Simulation summary

r²SCAN+rVV10 predicts that NaLiC2O4 [#2] has a calculated smallest direct band-gap energy Eg,dir of 3.43 eV. r2SCAN meta-GGA gives Zr2Si2SbTe [#99] a volume per atom of 20.7 Å3/atom. r2SCAN meta-GGA gives Li47TcO23N [Pm] a volume per atom of 8.0 Å3/atom. DD-r²SCANH with spin-orbit coupling gives Li2CuAsS4 [#82] an Eg^dir − Eg (DD-r2SCANH) of 0.10 eV.